Computed values

ωB97M(2) with measured sublimation enthalpies predicts that the PtF6/SiH4 process for Pt, PtF6(g) + 3 SiH4(g) → Pt(s) + 3 SiF2(g) + 6 H2(g) (remark: the same calculation in ωB97M-V missed its lab check) has a ΔH_rxn(298 K) of -14.08 eV.

ωB97M-V with measured sublimation enthalpies gives the heterogeneous reaction Ir(CH2CHCH2)(CO)3(gas) + 9 H2O(gas) → Ir(solid) + 6 CO2(gas) + 23/2 H2(gas) (remark: this method missed its lab check) a ΔH_rxn(298 K) of 2.12 eV.

CCSD(T) with measured sublimation enthalpies and rev-vdW-DF2's formation energy of the solid predicts that the reaction 3 Al(CH3CH(CH2)CH3)3(g) + Ni(CH2CHCH2)2(g) → NiAl(s) + 2 Al(CH3CH(CH2)CH3)2(CH2CHCH2)(g) + 5 CH3C(CH2)CH3(g) + 5/2 H2(g) has a ΔH_rxn(298 K) of 1.43 eV.

CCSD(T) with measured sublimation enthalpies and rev-vdW-DF2's formation energy of the solid predicts that the reaction Ni(CH2CHCH2)2(g) + 4 SiH4(g) → NiSi2(s) + 2 SiH3CH2CHCH2(g) + 5 H2(g) has a ΔH_rxn(298 K) of -2.70 eV.

ωB97M(2) with measured sublimation enthalpies predicts that the reaction Co(tmeda)Cl2(g) + H2O2(g) → Co(s) + tmeda(g) + O2(g) + 2 HCl(g) (tmeda: tetramethylethylenediamine) (remark: the same calculation in ωB97M-V missed its lab check) has a ΔH_rxn(298 K) of 2.86 eV.

CCSD(T) with measured sublimation enthalpies gives the reaction MoCp2Cl2(g) + 2 AlH3(N(CH3)3)(g) → Mo(s) + 2 AlCl(g) + 2 N(CH3)3(g) + 5/2 CH2CHCCH(g) + 3 H2(g) a ΔH_rxn(298 K) of 6.66 eV.

ωB97M-V with measured sublimation enthalpies and rev-vdW-DF2's formation energy of the solid gives the reaction 5 MoOCl4(g) + 26 SiH2I2(g) → Mo5Si3(s) + 5 SiCl4(g) + 13 SiI4(g) + 5 SiO(g) + 26 H2(g) (remark: this method missed its lab check) a ΔH_rxn(298 K) of -18.77 eV.

CCSD(T) with measured sublimation enthalpies predicts that the reaction Al(CH3)3(g) + 1/3 [CuCl]3(g) → Cu(s) + Al(CH3)2Cl(g) + CH3(g) has a ΔH_rxn(298 K) of 0.57 eV.

CCSD(T) with measured sublimation enthalpies gives the reaction WH2Cp2(g) + 13 O2(g) → W(s) + 10 CO2(g) + 6 H2O(g) a ΔH_rxn(298 K) of -58.36 eV.

ωB97M(2) with measured sublimation enthalpies gives the reaction Rh(hfac)(CO)2(g) + 5/4 HCHO(g) → Rh(s) + 2 CF3CHO(g) + 1/2 C2H2(g) + 13/4 CO(g) + 1/4 H2(g) (hfac: hexafluoroacetylacetonate) (remark: the same calculation in ωB97M-V missed its lab check) a ΔH_rxn(298 K) of 2.44 eV.

ωB97M(2) with measured sublimation enthalpies and rev-vdW-DF2's formation energy of the solid predicts that the reaction ScCp2Cl(g) + 8/3 SiH3Cl(g) → ScSi(s) + 1/6 SiCl4(g) + 2 CpH(g) + 3/2 SiCl2(g) + 3 H2(g) (remark: the same calculation in ωB97M-V missed its lab check) has a ΔH_rxn(298 K) of 3.99 eV.

ωB97M-V with measured sublimation enthalpies and rev-vdW-DF2's formation energy of the solid gives the reaction MoF5(g) + 17/4 SiH4(g) → MoSi2(s) + 1/4 SiF4(g) + 2 SiF2(g) + 17/2 H2(g) (remark: this method missed its lab check) a ΔH_rxn(298 K) of -6.08 eV.

CCSD(T) with measured sublimation enthalpies and rev-vdW-DF2's formation energy of the solid predicts that the reaction TiCpCl3(g) + 7/4 Si2H6(g) → TiSi2(s) + CpH(g) + 3/2 SiCl2(g) + 19/4 H2(g) has a ΔH_rxn(298 K) of 2.01 eV.

ωB97M(2) with measured sublimation enthalpies and rev-vdW-DF2's formation energy of the solid gives the reaction Co(tmeda)Cl2(g) + 3 SiH3N(CH3)2(g) → CoSi2(s) + tmeda(g) + 3 HN(CH3)2(g) + SiCl2(g) + 3 H2(g) (tmeda: tetramethylethylenediamine) (remark: the same calculation in ωB97M-V missed its lab check) a ΔH_rxn(298 K) of 0.76 eV.

ωB97M(2) with measured sublimation enthalpies and rev-vdW-DF2's formation energy of the solid gives the reaction 2 Ni(PF3)4(g) + 27 Al(CH3)3(g) + 57/2 H2(g) → Ni2Al3(s) + 24 Al(CH3)2F(g) + 33 CH4(g) + 8 PH3(g) (remark: the same calculation in ωB97M-V missed its lab check) a ΔH_rxn(298 K) of -38.30 eV.

ωB97M-V with measured sublimation enthalpies and rev-vdW-DF2's formation energy of the solid predicts that the reaction Ni(CO)4(g) + 9 AlH(CH3)2(g) → NiAl3(s) + 6 Al(CH3)3(g) + 4 CO(g) + 9/2 H2(g) (remark: this method missed its lab check) has a ΔH_rxn(298 K) of -4.56 eV.

CCSD(T) with measured sublimation enthalpies and rev-vdW-DF2's formation energy of the solid gives the reaction Ru(dmbd)(CO)3(g) + 6 AlH3(N(CH3)3)(g) → RuAl6(s) + 6 N(CH3)3(g) + 2 CH3CHCH2(g) + 3 CO(g) + 8 H2(g) (dmbd: 2,3-dimethylbutadiene) a ΔH_rxn(298 K) of 0.25 eV.

CCSD(T) with measured sublimation enthalpies and rev-vdW-DF2's formation energy of the solid gives the reaction 3 RhF6(g) + 17 SiH3Cl(g) → Rh3Si4(s) + 9/2 SiF4(g) + 17/2 SiCl2(g) + 51/2 H2(g) a ΔH_rxn(298 K) of -50.37 eV.

ωB97M-V with measured sublimation enthalpies and rev-vdW-DF2's formation energy of the solid gives the reaction 2 Ru(Me-amd)2(CO)2(g) + 3 SiH4(g) → Ru2Si3(s) + 4 CH3NCCH2(g) + 4 HCN(g) + 4 CO(g) + 12 H2(g) (Me-amd: N,N'-dimethylacetamidinate) (remark: this method missed its lab check) a ΔH_rxn(298 K) of 10.17 eV.

CCSD(T) with measured sublimation enthalpies and rev-vdW-DF2's formation energy of the solid predicts that the reaction 3 Mo(N(CH3)2)4(g) + SiHCl3(g) → Mo3Si(s) + 12 CH3NCH2(g) + 5 H2(g) + 3 HCl(g) has a ΔH_rxn(298 K) of 6.76 eV.

CCSD(T) with measured sublimation enthalpies and rev-vdW-DF2's formation energy of the solid gives the reaction 5 Ti(CH3)2Cp2(g) + 3/2 Si3H8(g) → Ti5Si3(s) + 10 CpH(g) + 5 C2H4(g) + 3 H2(g) + 3/2 SiH4(g) a ΔH_rxn(298 K) of 7.12 eV.

ωB97M(2) with measured sublimation enthalpies predicts that the reaction NiCp(NO)(g) + 23/4 O2(g) → Ni(s) + 5 CO2(g) + 1/2 N2(g) + 5/2 H2O(g) (remark: the same calculation in ωB97M-V missed its lab check) has a ΔH_rxn(298 K) of -27.29 eV.

ωB97M(2) with measured sublimation enthalpies and rev-vdW-DF2's formation energy of the solid gives the reaction Ni(acac)2(g) + SiH3CH3(g) → NiSi(s) + 2 Hacac(g) + 1/5 CH2CCHCCH(g) + 8/5 H2(g) (Hacac: acetylacetone (enol), acac: acetylacetonate) (remark: the same calculation in ωB97M-V missed its lab check) a ΔH_rxn(298 K) of 0.44 eV.

CCSD(T) with measured sublimation enthalpies gives the reaction 1/2 [RuCl2(CO)3]2(g) + 2/3 AlH3(N(CH3)3)(g) → Ru(s) + 2/3 AlCl3(g) + 2/3 N(CH3)3(g) + 3 CO(g) + H2(g) a ΔH_rxn(298 K) of 0.08 eV.